Simulation summary

At the evGW0@r²SCAN level, orthorhombic VSc2AsO8 (space group Amm2) shows a calculated smallest direct gap of 6.387 eV and a median energy of the optical transitions of 11.08 eV.
According to HSE06+BSE, monoclinic tantalum pentoxide (Ta2O5) (space group C2/m) has a binding energy of the lowest direct exciton of 0.776 eV, an energy of the lowest bright exciton of 4.103 eV and a refractive index at 589 nm with excitons of 2.070. As measured, Ta2O5 (phase not stated) has a refractive index of 2.28 (at 400 nm).
At the hybrid DFT (HSE06) level, hexagonal Zn3Ru2Y (space group P6/mmm) shows an elastic constant C33 of 264.1 GPa, an elastic constant C44 of 57.74 GPa, a Poisson's ratio (Hill average) of 0.393, a longitudinal speed of sound in a polycrystal of 4.602 km/s, a transverse speed of sound in a polycrystal of 1.931 km/s and an elastic Debye temperature of 255.2 K.
According to rVV10, C10F8 (space group P21/c) (+1.6% uniaxial strain along [010]) (remark: doubtful) has a hole mass (harmonic mean over directions) of 8.067 m_e.